Computed values

| Crystal | Space group | Theory | Result |
|---|---|---|---|
| KYCrCl6 | C2/c | r²SCAN+U+rVV10 | average atomic basin volume of potassium from Bader analysis 21.7 Å³; average atomic basin volume of yttrium from Bader analysis 13.9 Å³; average atomic basin volume of chromium from Bader analysis 11.6 Å³; average atomic basin volume of chlorine from Bader analysis 34.1 Å³ |
| CsCrOsO6 | P312 | r²SCAN shifted to the HSE06 gap | n(E ⊥ c) at 589 nm 2.26; refractive index nc at 589 nm 2.20 |